Calculated properties

Task: estimate the result of a mean-field microkinetic model on r2SCAN+rVV10//rev-vdW-DF2 (worse than guessing on published processes) for thermal ALD HfSi (substrate: HfSi(210) with b < c < a, termination: Si, pulse order: HfBr4, SiH2Cl2) (doses: 10 Pa for 2 s then 100 Pa for 10 s, with 5 s purges) (remark: this model missed its lab check; some by-products' volatility is assumed; no growth of HfSi; that may be false, as this functional puts deposition too far uphill).
Answer: net Hf loading per cycle at T = 400 °C 0.00 atoms/nm² and net Si loading per cycle at T = 400 °C 0.00 atoms/nm²